Simulation summary

## MnFe2Sb (space group #63)
r²SCAN results
calculated density: 8.11 g/cc
energy relative to competing phases: 156 meV per atom
cohesive energy: 3.74 eV/atom
Fermi-level density of states: 0.57 per eV per atom

## Cs6Fe4O9 (space group R-3)
r²SCAN+rVV10 results
maximum atomic magnetic moment μ_max: 3.47 Bohr magnetons
net magnetization: 0.00 T
energy advantage of parallel spin alignment over the best alternative arrangement: -410 meV per magnetic atom